Calculations on CoCp(CO)2 adsorbed on bare Si(100), with buckled dimers (p(2×2)) (molecular adsorbate, areal density 0.85 nm⁻²) with r2SCAN+rVV10 (remark: partly dissociated, with a bond stretched by over 18%) yield an E_def(surface) of 0.49 eV, a distortion energy of the adsorbate, E_dist,ads of 3.59 eV, an interaction energy of the deformed adsorbate and surface of -6.18 eV and a ΔEc,nl on adsorption (nonlocal dispersion term) of -0.47 eV.
Calculations on BuSH adsorbed on amorphous SiO2 with 2.1 OSiMe3 and 2.1 OH per nm² (coverage 0.69 per nm², intact) with r2SCAN+rVV10 (remark: one small patch, and a learned potential made the glass; the surface is metastable, as it has a lower form) yield an E_def(surface) of 0.09 eV, a distortion energy of the adsorbate, E_dist,ads of 0.02 eV, an interaction energy of the deformed adsorbate and surface of -0.77 eV and a ΔEc,nl on adsorption (nonlocal dispersion term) of -0.44 eV.
Calculations on SiI4 adsorbed on OH-terminated amorphous HfO2 (6.7 OH nm⁻²) (molecular adsorbate, areal density 0.84 nm⁻²) with r2SCAN+rVV10 (remark: one small patch, and a learned potential made the glass; at best metastable, as a reacted form is lower in r2SCAN+rVV10) yield an E_def(surface) of 2.18 eV, a distortion energy of the adsorbate, E_dist,ads of 2.86 eV, an interaction energy of the deformed adsorbate and surface of -6.62 eV, a ΔEc,nl on adsorption (nonlocal dispersion term) of -0.71 eV, a change in zero-point vibrational energy on adsorption of 0.02 eV and a maximum adsorbate vibrational wavenumber (harmonic approximation) of 644 1/cm.
With r2SCAN+rVV10, we obtain for pyridine adsorbed on hydroxylated monoclinic ZrO2(-111), with 4.5 bridging OH per nm² (molecular adsorbate, areal density 0.75 nm⁻²) an E_def(surface) of 0.17 eV, a distortion energy of the adsorbate, E_dist,ads of 0.01 eV, an interaction energy of the deformed adsorbate and surface of -1.37 eV and a ΔEc,nl on adsorption (nonlocal dispersion term) of -0.34 eV.
Calculations on CHF3 adsorbed on OH-terminated amorphous Al2O3 (7.2 OH nm⁻²) (molecular adsorbate, areal density 0.90 nm⁻²) with r2SCAN+rVV10 (remark: one small patch, and a learned potential made the glass; the surface is metastable, as it has a lower form) yield an E_def(surface) of 0.10 eV, a distortion energy of the adsorbate, E_dist,ads of 0.05 eV, an interaction energy of the deformed adsorbate and surface of -0.67 eV, a ΔEc,nl on adsorption (nonlocal dispersion term) of -0.17 eV, a change in zero-point vibrational energy on adsorption of 0.03 eV and a maximum adsorbate vibrational wavenumber (harmonic approximation) of 3151 1/cm.
With r2SCAN+rVV10, we obtain for CHF3 on rutile TiO2(110) with a chlorinated surface of 2.6 terminal and 2.6 bridging Cl per nm² (molecular adsorbate, areal density 0.87 nm⁻²) an E_def(surface) of 0.06 eV, a distortion energy of the adsorbate, E_dist,ads of 0.04 eV, an interaction energy of the deformed adsorbate and surface of -0.78 eV, a ΔEc,nl on adsorption (nonlocal dispersion term) of -0.29 eV, a change in zero-point vibrational energy on adsorption of 0.03 eV and a maximum adsorbate vibrational wavenumber (harmonic approximation) of 3149 1/cm.
With r2SCAN+rVV10, we obtain for iPrOH adsorbed on Co(0001), with a full layer of H in fcc hollows (molecular adsorbate, areal density 1.19 nm⁻²) an E_def(surface) of 0.01 eV, a distortion energy of the adsorbate, E_dist,ads of 0.00 eV, an interaction energy of the deformed adsorbate and surface of -0.38 eV and a ΔEc,nl on adsorption (nonlocal dispersion term) of -0.27 eV.
With r2SCAN+rVV10, we obtain for SiH(NMe2)3 adsorbed on TiN(111), with a full layer of NH in the places of the next N (molecular adsorbate, areal density 1.08 nm⁻²) (remark: an idealized termination) an E_def(surface) of 0.02 eV, a distortion energy of the adsorbate, E_dist,ads of 0.04 eV, an interaction energy of the deformed adsorbate and surface of -0.72 eV and a ΔEc,nl on adsorption (nonlocal dispersion term) of -0.56 eV.
With r2SCAN+rVV10, we obtain for SiMe3(OH) adsorbed on β-Si3N4(0001) with 6.0 NH2 and 6.0 NH per nm² (molecular adsorbate, areal density 0.67 nm⁻²) an E_def(surface) of 0.42 eV, a distortion energy of the adsorbate, E_dist,ads of 0.07 eV, an interaction energy of the deformed adsorbate and surface of -1.16 eV and a ΔEc,nl on adsorption (nonlocal dispersion term) of -0.33 eV.